DFT results

alpha-quartz silica, point defect Au_Si, charge -2, spin 1/2, about C1 symmetry, nucleus: O with 1 Si at 1.55 Å and 1 Au at 2.38 Å, 2.38 Å from the atom with the most spin by r2SCAN on HSE06 geometries (remark: in a test radical the isotropic part was over 25% off the all-electron value) -> isotropic hyperfine parameter a for ¹⁷O -33.0 MHz, ¹⁷O axial hyperfine parameter b with A∥ = a + 2b -11.5 MHz